r2SCAN run on Au₂Cu₆Zn₃ in P1̄ finished: density of states at the Fermi level with spin-orbit coupling = 0.34 per eV per atom
r2SCAN run on GaHfNi in P6̄2c finished: density of states at the Fermi level with spin-orbit coupling = 0.35 per eV per atom
r2SCAN run on Sc6In5Sn in Immm finished: density of states at the Fermi level with spin-orbit coupling = 0.56 per eV per atom
r2SCAN run on BaHg₂ in P6/mmm finished: density of states at the Fermi level with spin-orbit coupling = 0.83 per eV per atom
r2SCAN run on AlAu₄Ca₂Ga₃ in P4̄m2 finished: density of states at the Fermi level with spin-orbit coupling = 0.38 per eV per atom
r2SCAN run on TiTa2Sb in P42/mmc finished: density of states at the Fermi level with spin-orbit coupling = 1.00 per eV per atom
r2SCAN run on Ta8Nb5 in P-1 finished: density of states at the Fermi level with spin-orbit coupling = 1.24 per eV per atom, SOC-corrected cohesive energy = 7.08 eV/atom
r2SCAN run on Nb₁₄TaZn in P4/mmm finished: density of states at the Fermi level with spin-orbit coupling = 1.11 per eV per atom, SOC-corrected cohesive energy = 6.12 eV/atom
r2SCAN run on Au₆Ca₅Sc in Cmmm finished: density of states at the Fermi level with spin-orbit coupling = 0.62 per eV per atom
r2SCAN+rVV10 run on As₃BiTe₄Y₈ in R3̄m finished: density of states at the Fermi level with spin-orbit coupling = 0.37 per eV per atom
r2SCAN run on Mg₆Sn₂Sr in P4/mmm finished: density of states at the Fermi level with spin-orbit coupling = 0.30 per eV per atom
r2SCAN run on CuPd₂Sn in Fm3̄m finished: density of states at the Fermi level with spin-orbit coupling = 0.36 per eV per atom
r2SCAN+rVV10 run on PdSe₃Te₄Y₈ in R3̄m finished: density of states at the Fermi level with spin-orbit coupling = 0.41 per eV per atom
r2SCAN run on LiNa₃Sb₂Se₆ in C2/m finished: density of states at the Fermi level with spin-orbit coupling = 0.41 per eV per atom
r2SCAN+rVV10 run on Nb₂TaTe₈W in Imm2 finished: density of states at the Fermi level with spin-orbit coupling = 0.23 per eV per atom
r2SCAN run on GePt₃Sr₃ in C2/m finished: density of states at the Fermi level with spin-orbit coupling = 0.41 per eV per atom
r2SCAN+rVV10 run on MgGaBi2 in P4/mmm finished: density of states at the Fermi level with spin-orbit coupling = 0.56 per eV per atom
r2SCAN run on HPaRh₂Ru in P4/mmm finished: density of states at the Fermi level with spin-orbit coupling = 0.55 per eV per atom
r2SCAN run on ordered Hf₀.₅Zr₀.₁₂₅Ti₀.₃₇₅ in Pmm2 finished: density of states at the Fermi level with spin-orbit coupling = 0.96 per eV per atom, SOC-corrected cohesive energy = 5.42 eV/atom
r2SCAN run on InNiTh in P6̄2m finished: density of states at the Fermi level with spin-orbit coupling = 0.51 per eV per atom
r2SCAN+rVV10 run on NbSe₆Ta₂ in C2/m finished: density of states at the Fermi level with spin-orbit coupling = 0.42 per eV per atom
r2SCAN run on Ge₄Ir₄Mg₃ in Immm finished: density of states at the Fermi level with spin-orbit coupling = 0.27 per eV per atom
r2SCAN+rVV10 run on BiTeZr₃ in P2₁/m finished: density of states at the Fermi level with spin-orbit coupling = 0.57 per eV per atom
r2SCAN run on Ce₂N₄U in Pbam finished: density of states at the Fermi level with spin-orbit coupling = 0.88 per eV per atom
r2SCAN run on HfPd₂Ti₂ in I4/mmm finished: density of states at the Fermi level with spin-orbit coupling = 0.63 per eV per atom
r2SCAN run on AuPt₄ in R3̄m finished: density of states at the Fermi level with spin-orbit coupling = 1.25 per eV per atom
r2SCAN+rVV10 run on InSe₆Tl₃U₂ in C2/m finished: density of states at the Fermi level with spin-orbit coupling = 0.30 per eV per atom
r2SCAN run on Sc4Sb3 in I-43d finished: density of states at the Fermi level with spin-orbit coupling = 0.35 per eV per atom
r2SCAN+rVV10 run on BrPtSr₂ in P2₁/m finished: density of states at the Fermi level with spin-orbit coupling = 0.39 per eV per atom
r2SCAN+rVV10 run on GdSb₂YZr₂ in I4mm finished: density of states at the Fermi level with spin-orbit coupling = 0.67 per eV per atom
r2SCAN+rVV10 run on BiIn₂La in P4/mmm finished: density of states at the Fermi level with spin-orbit coupling = 0.50 per eV per atom
r2SCAN run on Ni₃Se₄Sn in C2 finished: density of states at the Fermi level with spin-orbit coupling = 0.35 per eV per atom